NaLaHf2O6 [P4/mmm], on the lattice of NaLaTi2O6 by DFT (PBE) (remark: doubtful) => m$_{h}$* (harmonic average over directions) 0.778 mₑ
orthorhombic MgCdZn$_{2}$O$_{4}$ [Imm2, No. 44] by mBJ (remark: doubtful: the cells may differ in a second way, such as a distortion that only some of them made, so their differences needn't come from the stated change) => m$_{h}$* (harmonic average over directions) 1.341 mₑ